First-principles data

| Crystal | Space group | System | Theory | Result |
|---|---|---|---|---|
| half-Heusler PtScSb | F-43m, no. 216 | temperature: 300, mass of: Sc, mass: 88.9 | Boltzmann equation in r2SCAN, with Sc's mass set to 88.9 | off-diagonal share of the phonon thermal conductivity at room temperature from r2SCAN Boltzmann transport with one atomic species assigned a different mass 0.62 %; four-phonon contribution to the total scattering rate of heat-carrying phonons at room temperature with one element's mass modified (BTE, r2SCAN) 7.5 %; phonon MFP at 50% κL accumulation at room temperature from the r2SCAN BTE with the atomic mass of one element modified 35.2 nm; BTE-calculated LTC along the a axis at room temperature using r2SCAN with one element assigned a different mass 12.46 W m-1 K-1; b-axis lattice thermal conductivity at room temperature (BTE, r2SCAN) with the atomic mass of one element changed 12.46 W m-1 K-1; κph ∥ c (300 K, phonon BTE, DFT-r2SCAN, modified mass for one element) 12.46 W m-1 K-1 |
| hexagonal Zr-Fe compound ZrFe3 | P63/mmc, no. 194 | - | r²SCAN | E_f -0.1 eV/atom |
| cubic spinel cadmium indate | - | - | r²SCAN | LTC in the direction of easiest heat flow at room temperature from the phonon Boltzmann equation at the r2SCAN level 16.51 W m-1 K-1 |
| rhombohedral Li-Sc-Cu compound LiSc3Cu8 | R3m, no. 160 | - | r²SCAN | electrical resistivity due to phonon scattering at room temperature in the direction of highest conductivity (r²SCAN plus any spin-orbit coupling correction) 26.72 micro-ohm cm |
| cubic CuNi4Se8 (copper nickel selenide) | F-43m, no. 216 | (111) slab | r²SCAN | surface energy per unit area 0.5 J m⁻² |
| tetragonal Zr-In compound ZrIn3 | I4/mmm, no. 139 | - | r2SCAN with the coupling to phonons | γ (r2SCAN) 3.72 mJ/(mol K²) |
| AgRhS2 | P21/m | - | r²SCAN | bulk modulus K 98 GPa |
| orthorhombic Zn5Se4S | Imm2, no. 44 | - | r2SCAN+rVV10 | calculated density 5.15 g/cm3; decomposition energy (negative if stable) 5 meV/atom; cohesive energy per atom 3.08 eV/atom |
| tetragonal YSbO4 | P4/nbm, no. 125 | - | r²SCAN | E_f -2.6 eV/atom |
| K3Hg4F12 | Pm | - | r2SCAN+rVV10 | E_f -2.0 eV/atom |
| trigonal Fe2Co3Si (iron cobalt silicide) | P-3m1, no. 164 | (11-20) slab | r²SCAN | surface energy per unit area 2.5 J m⁻² |
| cubic Ti-Mn compound Ti3Mn | Fm-3m, no. 225 | (310) slab | r²SCAN | E_vac − EF 3.6 eV |
| Ruddlesden-Popper RuBa2O4 | - | - | r²SCAN | mean atomic volume 15 Å3/atom |
| rhombohedral PbInO2 (lead indium oxide) | R-3m, no. 166 | - | r²SCAN | shear modulus 38 GPa; Young's modulus 103 GPa |
| orthorhombic Ra2Y2O5 (radium yttrium oxide) | Pbam, no. 55 | - | r²SCAN | shear modulus 38 GPa; Young's modulus 99 GPa |
| hexagonal Hf-Ta compound HfTa2 | P63/mmc, no. 194 | (11-21) slab | r²SCAN | surface energy per unit area 2.3 J m⁻² |